Simulation summary

## amorphous oxide with a metal composition of In:Ga:Zn = 5:1:6, O atom (bonded to 3 In and 1 Ga; 3.87 Å from the defect) at an O vacancy (charge 0; the missing O was bonded to 3 In; nearest metals In at 1.5 Å, In at 2.2 Å, In at 2.6 Å, In at 3.5 Å and Zn at 3.5 Å)
DFT-r2SCAN results
remark: not checked against measurements; a learned potential made the glass; includes a lasting rearrangement of the glass; with the core hole its sign may differ
initial-state O 1s binding-energy shift (relative to its element's mean in the defect-free film): 0.30 eV
initial-state O 1s binding-energy shift (relative to the same atom without the defect): -0.10 eV

## m-HfO2, W_Hf-Zr_Hf, charge 0, spin 1, about C1 symmetry, nucleus: Hf with 7 O at 2.04 to 2.24 Å, 3.4 Å from the atom with the most spin
r²SCAN on HSE06 geometries results
net spin on the atom (in its Voronoi cell): 0.005 electrons